Within r²SCAN, the He interstitial in Hf2CP (No. 194) is found to have a binding energy of one added He atom of -3.05 eV, a volume that one added He atom takes up of 4.3 Å³ and a change of the cell's net moment with one He atom added of 0.00 μB.